unsupported (100) nanosheet comprising 6 cationic layers of orthorhombic Pca21-HfO2, polar axis c, with 1 × (O replaced by NH) on each face per 25 Å² cell by r²SCAN on r²SCAN+rVV10 geometries (remark: not checked against measurements; the bare film is only metastable) → energy change from the bare film (per O replaced by NH, taking up NH3 and giving off H2O, negative if favorable) 1.056 eV
t-Hf0.5Zr0.5O2 (100) slab in vacuum (P42/nmc, 8 cation layers), indexed on a 3.6 × 3.6 × 5.2 Å cell, Hf and Zr in alternate planes, with 3 H2O taken up on each face per 37 Å² cell by one-shot HSE06 on r²SCAN+rVV10 orbitals and geometries (remark: the same calculation in r2SCAN+rVV10 missed its lab check; the bare film is only metastable; it may have no barrier to the lower form; only metastable) → energy change from the bare film (per H2O taken up, negative if favorable) -1.332 eV
a free-standing (101) film of 8 cation layers cut from polar orthorhombic (Pca21) ZrO2, polar axis c, with 1 × (OH⁻ added on the positive face and H⁺ added on the negative face) per 37 Å² cell by LDA on r²SCAN+rVV10 geometries (remark: not checked against measurements; the bare film is only metastable) → energy change from the bare film (per pair of charges put on the faces, taking up H2O, negative if favorable) -3.314 eV
(0001) slab in vacuum with 6 cation layers cleaved from bulk wurtzite AlN (space group P6_3mc), 2×2 cell, with 4 × (NH2⁻ added on the positive face and H⁺ added on the negative face) per 33 Å² cell by LDA on r²SCAN+rVV10 geometries (remark: not checked against measurements; unsure, as the film's gap is nearly or fully closed in r2SCAN+rVV10; includes the effect of the field from its faces' net charge; the bare film is only metastable) → energy change from the bare film (per pair of charges put on the faces, taking up NH3, negative if favorable) -3.210 eV